Simulation summary

According to r²SCAN+rVV10, an isolated slab with 5 metal-atom layers built from bulk ferroelectric Pca21 HfO₂ in the (111) orientation (polar axis: c, surface substitution: one O by 2 F, substitutions per face: 4, cell area: 45 Å²) (remark: not checked against measurements; includes the effect of the field from its faces' net charge) has an excess normal force per unit width per face along the 7.11 Å cell edge (positive in tension) of 0.46 N/m, an excess in-plane normal force per unit width per face perpendicular to the 7.11 Å cell edge (positive in tension) of -0.14 N/m and a magnitude of the excess shear stress per face along the 7.11 Å cell edge of 0.22 N/m.